Calculated properties

Task: estimate the HISS result for Cu₃Ni₂Ru₂(112̄0) surface (space group R3m, #160) (5.1 Å thin film) (remark: doubtful: the cells may be in different spin or electronic states, so their differences needn't come from the stated change).
Answer: density of states within about 0.2 eV of the Fermi energy 0.396 states/eV per atom

Q: What does r2SCAN+SOC give for GeYZr(1 0 0) surface (space group P4/nmm, #129) (4.1 Å thin film)?
A: The electron work function is 3.14 eV.

Q: What does DFT-PBEsol give for CCr (space group Cmcm, #63)?
A: The V/N is 7.9 Å³ per atom.

Q: What does rev-vdW-DF2 give for As substituting for Nb in KNbO3 (space group Pm) (1 in 8) (remark: doubtful: the cells may differ in a second way, such as a distortion that only some of them made, so their differences needn't come from the stated change)?
A: The calculated largest energy gap near the Fermi level is 1.712 eV and the calculated E_LUMO − E_HOMO is 1.712 eV.

Q: What does SOGGA give for a thin film exposing the (001) face of Au₅Cu₄ (thickness of about 7 Å, with substitution of the outermost Au by Ag)?
A: The density of states within about 0.2 eV of the Fermi energy is 0.267 states/eV per atom.

Task: estimate the DFT-r2SCAN result for a neutral As-on-In antisite (site 1 of 3) in In6N5As (space group P31m) (36-atom cell, from the pure elements) (remark: doubtful).
Answer: E_form 2.67 eV

Task: estimate the vdW-DF2 result for As substituting for Si (site 3 of 5) in Si5C (space group P2/m) (1 in 20) (remark: doubtful: it includes the strain energy of another functional's geometry).
Answer: energy of substitution 0.33 eV

Q: What does DFT-r2SCAN give for Mg₂Si (space group Fm3̄m, #225)?
A: The calculated largest energy gap near the Fermi level is 0.444 eV and the calculated E_LUMO − E_HOMO is 0.444 eV.
Experimentally, it has a band gap of 0.79 eV.

Q: What does TM give for a (1 0 1)-oriented surface of paratellurite (O₂Te) (4.1 Å thin film)?
A: The E_vac − E_VBM is 5.83 eV.

Task: estimate the GW (G₀W₀@PBEsol) result for neutral interstitial Sr in PbSr₃Te₄ (space group P4/mmm, #123) (calculated in a cell of 32 atoms).
Answer: calculated largest energy gap near the Fermi level 1.113 eV and calculated E_LUMO − E_HOMO 1.113 eV

Task: estimate the rVV10 result for a Pb atom occupying an In lattice site in BiGe₂InTe₅ (space group P3m1, #156) (site fraction 1/4).
Answer: density of states within about 0.4 eV of the Fermi energy 0.318 states/eV per atom

Task: estimate the r2SCAN+SOC result for Zr8OsRu (space group P-1) (remark: doubtful: it includes the strain energy of another functional's geometry).
Answer: Zr₄Ru–Zr₄Os mixing energy (I4/m endmembers as reference) -0.850 meV atom⁻¹

Task: estimate the DFT-HSE06 result for Se₃TeZr₄ (space group Pmm2, #25).
Answer: density of states within about 0.4 eV of the Fermi energy 0.320 states/eV per atom, GH 75.89 GPa, Young's modulus (Voigt–Reuss–Hill average) 188.2 GPa, highest Γ-point phonon frequency of the simulation cell 240.8 cm-1, Voigt-Reuss-Hill Poisson ratio ν_VRH 0.240 and polycrystalline longitudinal elastic wave velocity vl 5.497 km s⁻¹

Q: What does PET-OMAD-S (machine-learned potential) give for C₂Hf₄N₃Nb (space group I4mm, #107) (remark: without LO-TO splitting)?
A: The top zone-centre optical mode is 657 cm-1.

Q: What does SevenNet-0 (machine-learned potential) give for LaY3Te4O4 (space group C2)?
A: The highest Γ-point phonon frequency of the simulation cell is 461.0 cm-1 and the LaTeO–YTeO mixing energy (Cmce endmembers as reference) is 11.44 meV atom⁻¹.

Task: estimate the DFT (LDA) result for MgPd₂Zn (space group P4/mmm, #123).
Answer: density of states within about 0.2 eV of the Fermi energy 0.270 states/eV per atom and average electron speed at the Fermi level 9.156 10⁵ m/s

Q: What does HISS give for Mo₂PtRh (space group P4/mmm, #123)?
A: The density of states within about 0.4 eV of the Fermi energy is 0.442 states/eV per atom.

Task: estimate the DFT (LDA) result for an As atom occupying a Fe lattice site in α-BiFeO₃ (site fraction 1/8).
Answer: net spin magnetic moment per cell 4.968 μ_B and maximum local spin moment 3.577 μ_B

Task: estimate the DFT-r2SCAN result for Bi₂NiTi₄(1 0 1) surface (space group I4/mcm, #140) (10.8 Å thin film).
Answer: surface energy per unit area 1.39 J/m²

Task: estimate the PBEsol+D3(BJ) result for Si substituting for As (site 3 of 4) in Ga6PAs4Sb (space group Pmm2) (1 in 8) (remark: doubtful: it includes the strain energy of another functional's geometry).
Answer: energy of substitution 1.35 eV

Task: estimate the DFT-PBEsol result for Mo substituting for Cr in TiCr2 (space group Fd-3m) (1 in 16).
Answer: energy of substitution 0.34 eV

Q: What does HSE06+D3(BJ) give for a 2D slab of SbScSe₂Te (space group Cm, #8) (2-layer-thick film) (remark: doubtful)?
A: The EA is 4.35 eV.

Q: What does r2SCAN+rVV10 give for the (100) surface of CsHO (space group Pnma) (4.4 Å film)?
A: The EA is 0.51 eV.

Q: What does optB88-vdW give for Ge₂Hf₃(1 0 1) surface (space group P4/mbm, #127) (9.7 Å thin film)?
A: The density of states within about 0.2 eV of the Fermi energy is 0.802 states/eV per atom.